First-principles data

| compound | symmetry | case | theory | result |
|---|---|---|---|---|
| CuMnHfSe<sub>4</sub> | Imma, No. 74 | - | r²SCAN | single-axis rms displacement u<sub>rms</sub> (Cu, 0 K) 0.050 Å; single-axis rms displacement u<sub>rms</sub> (Mn, 0 K) 0.048 Å; single-axis rms displacement u<sub>rms</sub> (Hf, 0 K) 0.037 Å; single-axis rms displacement u<sub>rms</sub> (Se, 0 K) 0.043 Å |
| Ti3B4 | Immm | - | r²SCAN | heat of formation -0.99 eV per atom |
| Na<sub>5</sub>Al<sub>3</sub>F<sub>14</sub> | P4/mnc, No. 128 | - | r²SCAN | K 53 GPa |
| TiNb(PO<sub>4</sub>)<sub>3</sub> | R3c, No. 161 | - | r²SCAN | F<sub>vib</sub>(50 K) 94 meV/atom; F<sub>vib</sub>(100 K) 93 meV/atom; F<sub>vib</sub>(200 K) 85 meV/atom; F<sub>vib</sub>(298 K) 72 meV/atom; F<sub>vib</sub>(600 K) 0.0 meV/atom; F<sub>vib</sub>(1000 K) -146 meV/atom |
| Sr3DyRhO6 | R-3c | - | r²SCAN | F<sub>vib</sub>(50 K) 53 meV/atom; F<sub>vib</sub>(100 K) 52 meV/atom; F<sub>vib</sub>(200 K) 40 meV/atom; F<sub>vib</sub>(298 K) 20 meV/atom; F<sub>vib</sub>(600 K) -79 meV/atom; F<sub>vib</sub>(1000 K) -268 meV/atom |
| MoO<sub>2</sub>Te | P-1, No. 2 | at 300 kelvin | r2SCAN+U | cubic force at classical thermal amplitudes (% of harmonic) 18; four-phonon percentage of the total scattering rate of heat-carrying phonons 12; percentage of κ<sub>lat</sub> carried by phonon coherences 2 |
| CdBe<sub>4</sub>Te<sub>5</sub> | I-4m2, No. 119 | at 600 kelvin | r2SCAN+rVV10 | lattice thermal conductivity along the a axis within a single 100 nm grain 4.5 W/(m K); lattice thermal conductivity along the b axis within a single 100 nm grain 4.5 W/(m K); lattice thermal conductivity κ<sub>L</sub> of an individual 100 nm crystallite along the c axis 1.1 W/(m K) |
| Ti<sub>3</sub>Pt<sub>4</sub>Sb<sub>4</sub> | I-42m, No. 121 | - | r²SCAN | F<sub>vib</sub>(50 K) 30 meV/atom; F<sub>vib</sub>(100 K) 26 meV/atom; F<sub>vib</sub>(200 K) 6 meV/atom; F<sub>vib</sub>(298 K) -24 meV/atom; F<sub>vib</sub>(600 K) -160 meV/atom; F<sub>vib</sub>(1000 K) -400 meV/atom |